Calculated properties

- the gas-phase ligand exchange Hf(N(CH3)2)4 + BCl3 → Hf(N(CH3)2)3Cl + BCl2N(CH3)2: ωB97X-D3(BJ) distance between the Hf and N atoms of the reacting bond in the first reactant 2.05 Å, Mayer bond order in reactant 1 of the Hf–N bond involved in the reaction 1.04, Hirshfeld charge of Hf in the first reactant 0.70 e, separation between the B and Cl atoms of the second reactant's reacting bond 1.74 Å, MBO(B–Cl) for the reacting bond in the second reactant 1.33, Hirshfeld partial charge on the B atom of the second reactant 0.16 e
- the product complex of the gas-phase protolysis Hf(N(CH3)2)4 + H2O2 → Hf(N(CH3)2)3(OOH) + HN(CH3)2, singlet: ωB97X-D3(BJ) d(Hf–N) for the bond broken by the reaction 2.47 Å, Mayer bond index of the Hf-N bond that the reaction cleaves 0.30, d(H–O) for the bond broken by the reaction 2.91 Å, Mayer bond index of the H-O bond that the reaction cleaves 0.00, hafnium–oxygen distance for the bond that the reaction forms 2.08 Å, Hf-O Mayer bond order (bond formed by the reaction) 1.10